- WMoTe4, sheet, +2% uniaxial strain along a shortest lattice vector, other dimensions held: PBEsol mean distance to the nearest neighbour 2.731 Å, height between the outermost atoms 4.116 Å, shortest distance from W to its first shell of neighbours 2.693 Å, longest distance from W to its first shell of neighbours 2.849 Å